Computed values

TlSe-type In$_{0.5}$Ga$_{0.5}$Se, at 0.5 GPa; r2SCAN; volume: 26 Å^3/atom
tetragonal Sc$_5$Co$_4$Ga (P4/mmm), [100] axis strained uniaxially by +2.4%; r2SCAN; magnetic moment per atom: 0.2 Bohr magnetons per atom
CdScPS (R3m), on the lattice of CdInPS; HSE06; calculated bandgap: 2.8 eV
rhombohedral IrRh$_2$CoAl$_4$ (R$\bar{3}$m); HSEsol; calculated bandgap: 0.0 eV
tetragonal CdTiN$_2$ (I$\bar{4}$2d); r2SCAN; CBM effective mass: 0.73 m_e
cubic AlYZn$_2$ (Fm$\bar{3}$m); LDA; wavenumber of the lowest-lying optical phonon at the Brillouin zone centre (negative if imaginary): 125.9 cm^-1
tetragonal ordered MnCo$_2$Si$_{0.5}$Ge$_{0.5}$ (P4/mmm); HSE06; polycrystalline transverse sound velocity: 3.545 km s⁻¹; Θ$_D$ (elastic): 522.0 K
tetragonal CuHfN$_2$ (I4$_1$/amd); AM05 (remark: doubtful: it includes the strain energy of another functional's geometry); enthalpy of formation: -0.7 eV per atom
tetragonal BaLi$_2$O$_2$ (I4$_1$/amd); rSCAN; harmonic average of the effective mass of holes over crystal directions: 1.148 m_e
rhombohedral LiLa$_2$FeO$_6$ (R$\bar{3}$), [0001] axis strained uniaxially by +0.75%; HISS (remark: not the ground state); magnetic moment per atom: 0.3 Bohr magnetons per atom
monoclinic CrRu$_2$Rh$_6$ (C2/m); HSE06; calculated bandgap: 0.0 eV
tetragonal Sn$_2$HfO$_4$ (P4$_2$/mbc); MACE-MPA-0 (machine-learned potential); incompressibility: 55 GPa
PF3 (Ama2), +0.75% biaxial strain in the (100) plane; LC-ωPBE; calculated direct band gap: 13.42 eV
monoclinic VTeS (P2/m), ferromagnetically ordered; rVV10; enthalpy of formation: -0.6 eV per atom
triclinic C$_3$Te$_8$ (P$\bar{1}$); HSE06+D3; volume: 31 Å^3/atom
Cr$_2$GaN MAX phase; OFR2; magnetic moment per atom: 1.1 Bohr magnetons per atom